chalcopyrite CuBSe₂, under biaxial strain of +1.5% in the (001) plane, other dimensions fixed by r²SCAN → average nearest-neighbor distance 2.183 Å, min. B–1NN distance 2.107 Å, distance from boron to the furthest atom in its first coordination sphere 2.107 Å
ordered SnS₀.₂₅Te₀.₇₅ (space group #12), at the lattice parameters of Pb₄STe₃ by r²SCAN → average nearest-neighbor distance 3.123 Å, average Sn-site bond length (6 nearest neighbors) 3.200 Å
CuTaAl₆ (space group #123), at the lattice parameters of TiTaAl₆ by r²SCAN → average nearest-neighbor distance 2.705 Å, average Cu-site bond length (12 nearest neighbors) 2.790 Å
V₂Pt₃Zn (space group #123), uniaxial strain ∥ [001]: +1.5%, transverse dimensions constant by r²SCAN → average nearest-neighbor distance 2.693 Å, min. Pt–1NN distance 2.676 Å, distance from platinum to the furthest atom in its first coordination sphere 2.745 Å
La₃YS₆ (space group #156), under biaxial strain of -1.5% in the (11-20) plane, other dimensions fixed by r²SCAN → average nearest-neighbor distance 2.808 Å, min. S–1NN distance 2.699 Å, distance from sulfur to the furthest atom in its first coordination sphere 3.674 Å
AuRhF4 (space group Cmmm), on the lattice of AgRhF4 by r2SCAN+D3(BJ) → average nearest-neighbor distance 2.042 Å, average Au-site bond length (6 nearest neighbors) 2.395 Å
YNaSTe (space group R3m), on the lattice of YInSTe by r²SCAN → average nearest-neighbor distance 2.987 Å, average Na-site bond length (7 nearest neighbors) 3.444 Å
HfZrPtSe₆ (space group #156), under +1.12% shear between [11-20] and [1-100] by r2SCAN+D3(BJ) → average nearest-neighbor distance 2.617 Å, min. Zr–1NN distance 2.676 Å, distance from zirconium to the furthest atom in its first coordination sphere 2.686 Å
InSbTe₃ (space group #160), under +1.5% shear between [1-100] and [0001] by r2SCAN+D3(BJ) → average nearest-neighbor distance 2.963 Å, min. In–1NN distance 2.885 Å, distance from indium to the furthest atom in its first coordination sphere 3.164 Å
ordered Si₀.₅Ge₀.₁₂₅Sn₀.₃₇₅ (space group #35), under biaxial strain of +4.5% in the (001) plane, other dimensions fixed by r²SCAN → average nearest-neighbor distance 2.571 Å, min. Si–1NN distance 2.511 Å, distance from silicon to the furthest atom in its first coordination sphere 2.662 Å
Cu₂SnTe₃ (space group #44), under biaxial strain of +1.6% in the (001) plane, other dimensions fixed by r²SCAN → average nearest-neighbor distance 2.639 Å, min. Te–1NN distance 2.601 Å, distance from tellurium to the furthest atom in its first coordination sphere 2.889 Å
ordered W₀.₂₅Mo₀.₇₅Te₂ (space group #44), under biaxial strain of +3% in the (010) plane, other dimensions fixed by r2SCAN+rVV10 → average nearest-neighbor distance 2.744 Å, min. Mo–1NN distance 2.744 Å, distance from molybdenum to the furthest atom in its first coordination sphere 2.748 Å
Pd₄Ni (space group #139), uniaxial strain ∥ [110]: +2%, transverse dimensions constant by GGA-PBEsol → average nearest-neighbor distance 2.635 Å, min. Ni–1NN distance 2.562 Å, distance from nickel to the furthest atom in its first coordination sphere 2.744 Å
Al3P2Sb (space group Cm), on the lattice of Ga3P2Sb by r²SCAN → average nearest-neighbor distance 2.409 Å, average Al-site bond length (4 nearest neighbors) 2.464 Å
ordered CdSe₀.₂₅Te₀.₇₅ (space group #6), under biaxial strain of -1.5% in the (001) plane, other dimensions fixed by HSE06 → average nearest-neighbor distance 2.726 Å, min. Te–1NN distance 2.788 Å, distance from tellurium to the furthest atom in its first coordination sphere 2.838 Å
Be₃ZnSeTe₃ (space group #6), under biaxial strain of +2% in the (100) plane, other dimensions fixed by HSE06 → average nearest-neighbor distance 2.403 Å, min. Se–1NN distance 2.303 Å, distance from selenium to the furthest atom in its first coordination sphere 2.492 Å